Simulation summary

PBEsol+D3 predicts that CaCuSb [P63/mmc] has an electronic DOS in a window of about ±0.2 eV centered on the Fermi energy of 0.162 states/eV per atom.
HSE06 gives a neutral La antisite on the Al site (site 1 of 3) in AgAl4Cu3La2 [P-4m2] (pure-element reservoirs, 30-atom supercell) (remark: doubtful: it includes the strain energy of another functional's geometry) a formation enthalpy of 1.8 eV.
HSE06 predicts that a Ba dopant on a La site in Ge2Ir2LaMg [P-3m1] (1 out of 6) has an electronic DOS in a window of about ±0.4 eV centered on the Fermi energy of 0.380 states/eV per atom.
HSE06 gives Cs2HfCl4Br2 [C2/m] a V/N of 35 Å³/atom.
r²SCAN predicts that a (100)-oriented surface of MoTa3 [I4/mmm] (film thickness 9.2 Å) has a work function Φ of 4.7 eV.
SevenNet-0 (machine-learned potential) predicts that a Sb dopant on a Sn site (6-fold site) in CaO4Sn2 [Imma] (1 out of 8) has a substitutional energy of 1.2 eV.
MACE-MPA-0 (machine-learned potential) predicts that N2O6SbSr4Ta [Amm2] has a V/N of 15 Å³/atom.
r²SCAN predicts that a (100)-oriented surface of AsGaIn2Sb2 [I-4m2] (film thickness 11.0 Å) has a mean nearest-neighbour distance of 2.655 Å, a geometric slab thickness excluding atomic radii of 9.588 Å and a shortest interatomic distance of 2.604 Å.
r²SCAN gives Si substituting for Ga in TaPt9Ga2 [P4/mmm] (1 in 8) a substitutional energy of 0.5 eV.
SevenNet-l3i5 (machine-learned potential) gives a Se dopant on an O site (site 2 of 3) in BaO3PtSr [C2/m] (1 out of 18) a substitutional energy of 2.5 eV.
rMS-RPBEl gives a (101)-oriented surface of Al3Ni2Ru [P4/mmm] (film thickness 8.4 Å) an electronic DOS in a window of about ±0.2 eV centered on the Fermi energy of 0.528 states/eV per atom.
WC gives a (100)-oriented surface of MnN3Zn2 [Cmc2_1] (film thickness 14.1 Å) (remark: not the ground state; doubtful: it includes the strain energy of another functional's geometry) a surface energy of 1.3 J/m^2.
r2SCAN+rVV10 gives a Ge dopant on a Sb site in AgSbTe2 (silver antimony telluride) [I4_1/amd] (1 out of 8) a substitutional energy of 0.1 eV.
PBEsol predicts that a (110)-oriented surface of indium(III) antimonide-IV [Cmcm] (film thickness 8.7 Å) (remark: doubtful: the cells may differ in a second way, such as a distortion that only some of them made, so their differences needn't come from the stated change) has an electronic DOS in a window of about ±0.2 eV centered on the Fermi energy of 0.389 states/eV per atom.
HSE06 predicts that K substituting for Na (site 1 of 2) in Na4AgI5 [R-3m] (1 in 16) has an a-axis lattice constant of 4.562 Å, a unit cell dimension c of 55.85 Å, a mean dopant–neighbour distance over the 6 closest atoms of 3.391 Å and a volumetric strain based on volume per atom of 1.598 %.
HSE06 gives a neutral Te antisite on the Se site in Cd3PbSeTe3 [Pmm2] (periodic cell with 32 atoms) an avg. 1NN radial relaxation around the defect (+ outward, − inward) of 0.162 Å and a maximum atomic displacement in the host lattice of 0.239 Å.